| compound | symmetry | system | method | remark | result |
|---|---|---|---|---|---|
| m-zirconium oxide | - | complex of Ca substituting for Zr and Ta substituting for Zr, in its lowest form at each charge | HSE06 hybrid DFT | the supercell may bias an open shell's anisotropy; not checked against measurements | E_f(strained) − E_f(unstrained) for q = -2 at E_F = E_VBM, hydrostatic ΔV/V_0 = -1.5% 108 meV; E_f(strained) − E_f(unstrained) for q = -2 at E_F = E_VBM, hydrostatic ΔV/V_0 = +1.5% -83 meV; ΔE_form (-2% biaxial strain, (001) plane, q = -2, E_F at VBM) 398 meV; ΔE_form (+2% biaxial strain, (001) plane, q = -2, E_F at VBM) -316 meV; change in defect formation energy at -1% strain under uniaxial stress along [100], charge state -2, Fermi level at the VBM 105 meV; change in defect formation energy at +1% strain under uniaxial stress along [100], charge state -2, Fermi level at the VBM -106 meV |
| wurtzite GaN | P63mc | As on N's site next to Fe on Ga's site, in its lowest form at each charge | HSE06 hybrid DFT | not checked against measurements | E_f(strained) − E_f(unstrained) for q = +1 at E_F = E_VBM, hydrostatic ΔV/V_0 = -1.5% 297 meV; E_f(strained) − E_f(unstrained) for q = +1 at E_F = E_VBM, hydrostatic ΔV/V_0 = +1.5% -290 meV; ΔE_form (-2% biaxial strain, (001) plane, q = +1, E_F at VBM) 889 meV; ΔE_form (+2% biaxial strain, (001) plane, q = +1, E_F at VBM) -709 meV; change in defect formation energy at -1% strain under uniaxial stress along [100] for charge state +1, most favorable orientation, Fermi level at the VBM 184 meV; change in defect formation energy at +1% strain under uniaxial stress along [100] for charge state +1, most favorable orientation, Fermi level at the VBM -112 meV |
| monoclinic hafnium dioxide | - | complex of Si substituting for Hf and Ta substituting for Hf, in its lowest form at each charge | HSE06 hybrid DFT | the supercell may bias an open shell's anisotropy; not checked against measurements | ΔE^f (q = 0, hydrostatic, ΔV/V_0 = -1.5%) -17 meV; ΔE^f (q = 0, hydrostatic, ΔV/V_0 = +1.5%) 13 meV; ΔE_form (-2% biaxial strain, (001) plane, q = 0) -260 meV; formation energy change ΔE_form of the defect in charge state 0 (uniaxial stress ∥ [100], -1% strain) 16 meV; formation energy change ΔE_form of the defect in charge state 0 (uniaxial stress ∥ [100], +1% strain) -21 meV |
| HfZrO4 (hafnium zirconate) | No. 7 | complex of Mg substituting for Hf and a missing O atom, an ordered alloy, in its lowest form at each charge | HSE06 hybrid DFT | not checked against measurements | E_f(strained) − E_f(unstrained) for q = -2 at E_F = E_VBM, hydrostatic ΔV/V_0 = -1.5% -20 meV; E_f(strained) − E_f(unstrained) for q = -2 at E_F = E_VBM, hydrostatic ΔV/V_0 = +1.5% 18 meV; ΔE_form (-2% biaxial strain, (001) plane, q = -2, E_F at VBM) -93 meV; ΔE_form (+2% biaxial strain, (001) plane, q = -2, E_F at VBM) 7 meV; change in defect formation energy at -1% strain under uniaxial stress along [100], charge state -2, Fermi level at the VBM -53 meV; change in defect formation energy at +1% strain under uniaxial stress along [100], charge state -2, Fermi level at the VBM 43 meV |
| C (carbon) | No. 227 | complex of Mg at a substitutional site and S at a substitutional site, in its lowest form at each charge | HSE06 hybrid DFT | the spin is unsure | E_f(strained) − E_f(unstrained) for q = +2 at E_F = E_VBM, hydrostatic ΔV/V_0 = -1.5% 732 meV; E_f(strained) − E_f(unstrained) for q = +2 at E_F = E_VBM, hydrostatic ΔV/V_0 = +1.5% -720 meV; E_f(ε) − E_f(0) for charge state q = +2 with E_F at the VBM, biaxial strain ε = -2% in the (001) plane, most favorable orientation 1948 meV; E_f(ε) − E_f(0) for charge state q = +2 with E_F at the VBM, biaxial strain ε = +2% in the (001) plane, most favorable orientation -1256 meV; change in defect formation energy at -1% strain under uniaxial stress along [110] for charge state +2, most favorable orientation, Fermi level at the VBM 419 meV; change in defect formation energy at +1% strain under uniaxial stress along [110] for charge state +2, most favorable orientation, Fermi level at the VBM -397 meV |
| 4H-carborundum | No. 186 | complex of a Si-on-C antisite defect and Ti substituting for Si, in its lowest form at each charge | HSE06 hybrid DFT | not checked against measurements | E_f(strained) − E_f(unstrained) for q = -1 at E_F = E_VBM, hydrostatic ΔV/V_0 = -1.5% 438 meV; E_f(strained) − E_f(unstrained) for q = -1 at E_F = E_VBM, hydrostatic ΔV/V_0 = +1.5% -430 meV; ΔE_form (-2% biaxial strain, (001) plane, q = -1, E_F at VBM) 1225 meV; ΔE_form (+2% biaxial strain, (001) plane, q = -1, E_F at VBM) -1372 meV; change in defect formation energy at -1% strain under uniaxial stress along [100] for charge state -1, most favorable orientation, Fermi level at the VBM 171 meV; change in defect formation energy at +1% strain under uniaxial stress along [100] for charge state -1, most favorable orientation, Fermi level at the VBM -309 meV |
| sinoite (disilicon dinitride oxide) | - | complex of C substituting for N and a missing O atom, in its lowest form at each charge | HSE06 hybrid DFT | not checked against measurements | E_f(strained) − E_f(unstrained) for q = -1 at E_F = E_VBM, hydrostatic ΔV/V_0 = -1.5% -13 meV; E_f(strained) − E_f(unstrained) for q = -1 at E_F = E_VBM, hydrostatic ΔV/V_0 = +1.5% 19 meV; ΔE_form (-2% biaxial strain, (001) plane, q = -1, E_F at VBM) -221 meV; ΔE_form (+2% biaxial strain, (001) plane, q = -1, E_F at VBM) 213 meV; change in defect formation energy at -1% strain under uniaxial stress along [100], charge state -1, Fermi level at the VBM -135 meV; change in defect formation energy at +1% strain under uniaxial stress along [100], charge state -1, Fermi level at the VBM 120 meV |
| ZnO (zinc(II) oxide) | - | complex of In substituting for Zn and Na substituting for Zn, in its lowest form at each charge | HSE06 hybrid DFT | not checked against measurements | ΔE^f (q = 0, hydrostatic, ΔV/V_0 = -1.5%) 160 meV; ΔE^f (q = 0, hydrostatic, ΔV/V_0 = +1.5%) -159 meV; ΔE_form (-2% biaxial strain, (001) plane, q = 0) 270 meV; ΔE_form (+2% biaxial strain, (001) plane, q = 0) -317 meV; formation energy at -1% strain under [100] uniaxial stress relative to the unstrained crystal, charge state 0, energetically most favourable orientation 39 meV; formation energy at +1% strain under [100] uniaxial stress relative to the unstrained crystal, charge state 0, energetically most favourable orientation -44 meV |
| GaP (gallium(III) phosphide) | - | Sb substituting for Ga, in its lowest form at each charge | HSE06 hybrid DFT | not checked against measurements | E_f(strained) − E_f(unstrained) for q = +1 at E_F = E_VBM, hydrostatic ΔV/V_0 = -1.5% 128 meV; E_f(strained) − E_f(unstrained) for q = +1 at E_F = E_VBM, hydrostatic ΔV/V_0 = +1.5% -124 meV; ΔE_form (-2% biaxial strain, (001) plane, q = +1, E_F at VBM) 263 meV; ΔE_form (+2% biaxial strain, (001) plane, q = +1, E_F at VBM) -64 meV; change in defect formation energy at -1% strain under uniaxial stress along [110], charge state +1, Fermi level at the VBM 96 meV; change in defect formation energy at +1% strain under uniaxial stress along [110], charge state +1, Fermi level at the VBM -30 meV |
| MgO (magnesia) | - | complex of Al substituting for Mg and Ga substituting for Mg, in its lowest form at each charge | HSE06 hybrid DFT | the pair may not be bound; not checked against measurements | E_f(strained) − E_f(unstrained) for q = +2 at E_F = E_VBM, hydrostatic ΔV/V_0 = -1.5% -38 meV; E_f(strained) − E_f(unstrained) for q = +2 at E_F = E_VBM, hydrostatic ΔV/V_0 = +1.5% 38 meV; E_f(ε) − E_f(0) for charge state q = +2 with E_F at the VBM, biaxial strain ε = -2% in the (001) plane, most favorable orientation 12 meV; E_f(ε) − E_f(0) for charge state q = +2 with E_F at the VBM, biaxial strain ε = +2% in the (001) plane, most favorable orientation 97 meV; change in defect formation energy at -1% strain under uniaxial stress along [110] for charge state +2, most favorable orientation, Fermi level at the VBM 44 meV; change in defect formation energy at +1% strain under uniaxial stress along [110] for charge state +2, most favorable orientation, Fermi level at the VBM 99 meV |
| Pt (platinum) | - | S at a substitutional site | DFT (PBEsol) | this method missed its lab check | ΔE_f at a hydrostatic volume change ΔV/V_0 = -1.5% 47 meV; ΔE_f at a hydrostatic volume change ΔV/V_0 = +1.5% -59 meV; strain-induced change in formation energy for the most favourable defect orientation, (111) biaxial strain of +2% -105 meV; formation enthalpy change with uniaxial loading along [100] to +1% strain, for the preferred defect orientation -13 meV |
| Ge (germanium) | - | S at a substitutional site, in its lowest form at each charge | HSE06 hybrid DFT | - | E_f(strained) − E_f(unstrained) for q = +2 at E_F = E_VBM, hydrostatic ΔV/V_0 = -1.5% 25 meV; E_f(strained) − E_f(unstrained) for q = +2 at E_F = E_VBM, hydrostatic ΔV/V_0 = +1.5% -26 meV; E_f(ε) − E_f(0) for charge state q = +2 with E_F at the VBM, biaxial strain ε = -2% in the (001) plane, most favorable orientation 230 meV; E_f(ε) − E_f(0) for charge state q = +2 with E_F at the VBM, biaxial strain ε = +2% in the (001) plane, most favorable orientation 296 meV; change in defect formation energy at -1% strain under uniaxial stress along [110] for charge state +2, most favorable orientation, Fermi level at the VBM 145 meV; change in defect formation energy at +1% strain under uniaxial stress along [110] for charge state +2, most favorable orientation, Fermi level at the VBM 74 meV |